First-principles data

- a Si vacancy near the interface of SiO2 on Si(111), 3.8 Å into the Si from interface 2, at a site bonded to 4 Si, Fermi level at the VBM of Si, against Si: r2SCAN meta-GGA (remark: one site in one model; the defect moves or rebonds away from this site; not checked against measurements) defect formation energy in charge state +2 4.26 eV
- a Si dangling bond (backed by three N) with added O near the interface of Si3N4 on the polar faces of Al0.25Ga0.75N, 1.0 Å into the amorphous Si3N4 from interface 2, the N face, (000-1), of Al0.25Ga0.75N against Si3N4: HSE06 hybrid DFT (remark: one site in one model; the site was built around H, so may be tight; a lower structure may be missing; the passivant also bonds to other atoms; its rebonding leaves an atom further out short of a bond; not checked against measurements) binding energy of O relative to a free O atom (positive if bound), charge state +1 before and after binding 5.30 eV, O BE w.r.t. isolated atom (Fermi level at Al0.25Ga0.75N VB maximum, positive = bound) 5.30 eV, O removal energy referenced to the free atom at E_F = (E_c + E_v)/2 of Al0.25Ga0.75N (positive if bound) 5.30 eV
- amorphous multicomponent oxide with In, Ga and Zn cations in a mole ratio of 1:2:1, O atom (bonded to 2 In and 1 Ga; to 3 In and 1 Ga without the defect; 3.09 Å from the defect) at an O vacancy with one H 3.9 Å away (charge -1; as H on metal; the missing O was bonded to 1 In and 2 Ga; the metals nearest to the vacant site are In at 1.4 Å, Ga at 1.7 Å, Zn at 2.2 Å, Ga at 2.8 Å and Zn at 3.6 Å): r2SCAN meta-GGA (remark: such values missed their lab check; a learned potential made the glass; metals trap two of the electrons, and in HSE06 such forms are almost never as stable as charge +1) C_Q(¹⁷O) 3.55 MHz, asymmetry η_Q of the quadrupole coupling tensor 0.53
- H2* on Br-precovered Mo(321), 7.2 Br nm⁻², surface cell area 1.11 nm²: rev-vdW-DF2 adsorbate net charge from Bader charge analysis -0.10 e, ΔWF on adsorption -0.01 eV, largest harmonic frequency of the adsorbed species 2894 cm-1
- HCOO on Rh(111) in the presence of preadsorbed EtCp (1.9 ligands/nm²), surface cell area 1.57 nm²: r2SCAN+rVV10//rev-vdW-DF2 (remark: the same calculation in rev-vdW-DF2 missed its lab check on clean surfaces; the slab's lower magnetic state isn't used) formation energy referenced to gas-phase H2O, CH4 and H2 1.14 eV
- (001) facet of monoclinic HfO2 hydroxylated to 7.6 bridging OH sites per nm², band of the O-H stretch of weakly hydrogen-bonded OH bonded to two Hf (one mode per cell) at the reacting site before the step O-H* + O-MoO2Cl* → (O)2MoO2* + HCl (earlier: MoO2Cl2 binds at O-H and loses Cl as HCl), cell area 1.1 nm²: DFT (PBEsol) (remark: not checked against measurements) infrared intensity I_⊥ (per cell, field perpendicular to the surface plane) 39 km/mol
- SiH3SiH2 adsorbed on Si-terminated CoSi2(111) precovered with 9.0 Cl per nm², surface cell area 1.12 nm²: r2SCAN+rVV10//rev-vdW-DF2 (remark: the same calculation in rev-vdW-DF2 missed its lab check on clean surfaces; the layer rearranges into a higher form than its reference, and a lower one may exist; an adsorbed state may be short-lived; may include a further rebuilding of the surface) formation energy relative to SiH4(g) and H2(g) 0.32 eV
- gas-phase reaction SiH2I2 + HBr → SiHBrI2 + H2: ωB97X-D3(BJ) entropy of the singlet transition state relative to the separated reactants at 298 K and 1 bar -133.8 J/(mol K), ZPE(TS) − ΣZPE(isolated reactants) for the singlet path 1.6 kJ mol⁻¹